Computed values

DFT-r2SCAN predicts that AlSb (110) contacted by Ho has an interface energy of -1.91 J/m². DFT-r2SCAN predicts that AlGaAs2 (001) contacted by TiN has an interface energy of 1.62 J/m². DFT-r2SCAN gives GaP (100) contacted by Y3Si5 an interface energy of 0.263 J/m². DFT-r2SCAN predicts that InAs (110) contacted by ZrSi2 has an interface energy of 0.109 J/m².